Ag5 Bi2 Mg1 Se8 (P1), closely spaced dopants
functional: DFT (LDA)
remark: doubtful: it includes the strain energy of another functional's geometry
interaction energy of the pair (negative for attraction): -0.054 eV

Co3 Si1 Ta2 (P63/mmc)
functional: DFT-r2SCAN
density of states within about 0.4 eV of the Fermi level: 0.929 states/eV per atom

Cu3 Ga1 La2 (Fmmm), neutral La on the Ga site (La_Ga), calculated in a cell of 36 atoms
functional: vdW-DF2
density of states within about 0.4 eV of the Fermi level: 0.887 states/eV per atom

gamma2-Mn5Al8 (R3m), Si substituting for Mn (next to 6 Al and 6 Mn), 1 in 10
functional: DFT-PBEsol
remark: doubtful
density of states within about 0.4 eV of the Fermi level: 0.635 states/eV per atom
spin polarisation near the Fermi level: -1.77 %
net spin moment of the cell: 2.279 μB
largest spin moment on one atom: 1.430 μB

Ag1 Au1 Cu4 Y6 (I4/mmm)
functional: DFT-HSE06
volume: 22.1 Å³/atom

CoAu2In2 (P3m1), Ga substituting for Au (11-fold site), 1 in 12
functional: DFT-HSE06
density of states within about 0.4 eV of the Fermi level: 0.250 states/eV per atom
largest spin moment on one atom: 2.035 μB

Ru3Ir (Pmmn)
functional: MS-B86bl
density of states within about 0.2 eV of the Fermi level: 0.798 states/eV per atom

B4 Ir5 La2 (Fmmm), Ag on the Ir site (Ag_Ir) (site 2 of 3), substitution level 1/15
functional: DFT-PBEsol
substitution energy: 2.64 eV

Cd1 Se4 Sn3 (P4/mmm)
functional: DFT-PBEsol
formation energy: -0.44 eV/atom

Mo1 Re1 S8 W2 (Imm2), Bi on the W site (Bi_W), substitution level 1/4
functional: rVV10
density of states within about 0.4 eV of the Fermi level: 0.433 states/eV per atom

Ge1 H6 Sr1 (R-3m)
functional: DFT-HSE06
lattice constant a: 6.740 Å
lattice constant c: 6.310 Å
density: 3.337 g/cm³
mean distance to the nearest neighbour: 1.780 Å
mean distance from Ge to its 6 nearest neighbours: 1.673 Å

Al2 Ga1 In1 N4 (I-4)
functional: r2SCANh
calculated band gap: 3.26 eV